DFT results

Al2GaB2P5 (Cm), +3% uniaxial strain along [010]
functional: DFT-LDA
ΔE vs. the undeformed cell: 7.833 meV atom⁻¹
uniaxial stress (tension positive): 5.086 GPa

CaO2 (Pna21), -3% biaxial strain in the (001) plane, other dimensions held
functional: r2SCAN meta-GGA
ΔE vs. the undeformed cell: 16.95 meV atom⁻¹
average in-plane stress (tensile positive): -7.702 GPa

MoSTe (R3m), -1% (0001) biaxial strain
functional: PET-OMAD-S+D3(BJ) (machine-learned potential)
ΔE vs. the undeformed cell: 3.013 meV atom⁻¹
average in-plane stress (tensile positive): -2.370 GPa

Ga$_3$TeSe$_2$ (Cm), -0.5% (001) biaxial strain
functional: rVV10
ΔE vs. the undeformed cell: 0.278 meV atom⁻¹
average in-plane stress (tensile positive): -0.325 GPa

ZnSiAs2 (R3m), +1% biaxial strain in the (11-20) plane
functional: HSE06 hybrid DFT
ΔE vs. the undeformed cell: 1.768 meV atom⁻¹
average in-plane stress (tensile positive): 1.262 GPa

SnPb$_3$F$_4$Br$_4$ (Cm), +1.6% uniaxial deformation along [010]
functional: optB88-vdW
remark: doubtful: the cells may differ in a second way, such as a distortion that only some of them made, so their differences needn't come from the stated change
ΔE vs. the undeformed cell: 1.640 meV atom⁻¹
uniaxial stress (tension positive): 0.660 GPa

Sb$_4$Se$_4$TeS (P2/m), -0.5% (001) biaxial strain
functional: r²SCAN+D3(BJ)
ΔE vs. the undeformed cell: 0.403 meV atom⁻¹
average in-plane stress (tensile positive): -0.469 GPa

Eu$_2$FeH$_6$ (Fm$\bar{3}$m), -0.5% (001) biaxial strain
functional: MACE-MPA-0 (machine-learned potential)
ΔE vs. the undeformed cell: 0.227 meV atom⁻¹
average in-plane stress (tensile positive): -0.690 GPa